| Crystal | Symmetry | Case | Theory | Remark | Result |
|---|---|---|---|---|---|
| splitting of surface-bound BH into adsorbed boron and hydrogen atoms on Ni(111) | - | - | harmonic transition-state theory on RPBE//rev-vdW-DF2 | - | log10 of the rate constant of the forward reaction in s⁻¹ at 200 °C 4.5; log10 of the rate constant of the forward reaction in s⁻¹ at 300 °C 6.1; log10 of the rate constant of the forward reaction in s⁻¹ at 400 °C 7.2; base-10 logarithm of the per-site reverse rate constant in s⁻¹ at 300 °C and unit coverages 10.7 |
| a-In–Ga–Zn–O with cation ratio In:Ga:Zn = 10:1:1 | - | In atom (bonded to 6 O; 3.71 Å from the defect) at an O vacancy (charge +2; the missing O was bonded to 4 In; nearest metals In at 2.3 Å, In at 2.4 Å, In at 2.4 Å, In at 2.8 Å and In at 3.4 Å) | DFT-r2SCAN | such values missed their lab check, which had only other elements; a learned potential made the glass | indium-115 quadrupolar coupling C_Q -248 MHz; EFG asymmetry parameter η 0.80 |
| Ru(EtCp)2 adsorbed on Ru(0001), with a full layer of H in fcc hollows | - | coverage 0.99 × 10¹⁴ cm⁻², molecular state | vdW-DF2 | not checked against measurements | adsorption energy (negative if bound) -0.86 eV |
| wurtzite aluminium nitride | No. 186 | C(N)–Hᵢ pair, charge -1, spin 1/2, about Cs symmetry, nucleus: C with 1 H at 1.76 Å and 4 Al at 1.91 to 1.96 Å, part of the defect, 1.76 Å from the atom with the most spin | PBEsol on HSE06 geometries | this charge is never the stable one | isotropic ¹³C hyperfine coupling constant 94.2 MHz; ¹³C anisotropic hyperfine parameter b (A∥ = a + 2b) 20.6 MHz; net spin within the atom's Voronoi cell 0.222 electrons |
| NiAl (nickel monoaluminide) | No. 221 | Ni–Al vacancy pair | DFT-r2SCAN | not checked against measurements; its lowest form is 2 × Ni vacancy plus Ni on Al's site; a lower path may exist | migration volume 2.5 Å3; Vineyard prefactor 8.2 THz; absolute value of the saddle-point imaginary phonon frequency 3.9 THz |
| organosilica glass (SiCOH) with equimolar CH3 and Si (model composition Si₂₂C₂₂O₃₃H₆₆) | - | reaction Si-O + HBr → Si-Br + H-O of one molecule with one Si-O bond, before reaction, with the molecule sitting by one 1.63 Å bond taken as typical, where the attacked silicon bonds to 3 O and 1 C and the departing oxygen bridges 2 Si at 148° | r2SCAN+rVV10 | the glass is a bond-switching model | net atomic charge on the attacked Si (Bader) 3.15 e; Bader charge of the leaving oxygen -1.65 e; Bader charge on the Br atom of the molecule -0.26 e; QTAIM charge of the transferred H atom 0.25 e |
| alpha-quartz silicon dioxide | No. 154 | B(Si)–Cuᵢ pair, charge +1, C1 symmetry, local vibrational mode: the 3rd highest of 3, in a phonon gap | DFT-r2SCAN | its lab check passed, but had no case like this | vibrational frequency in the harmonic approximation 939 cm⁻¹; ω_harm (defect B: ¹¹B → ¹⁰B) 946 cm⁻¹ |
| YZnGa | No. 194 | r2SCAN-optimized geometry | DFT-r2SCAN | - | ballistic conductance per unit area across the (0001) plane 0.255 ×10¹⁵ S/m²; ballistic conductance per unit area across the (101̄0) plane 0.381 ×10¹⁵ S/m²; ballistic conductance per unit area across the (112̄0) plane 0.393 ×10¹⁵ S/m²; ballistic conductance per unit area across the (101̄1) plane 0.387 ×10¹⁵ S/m² |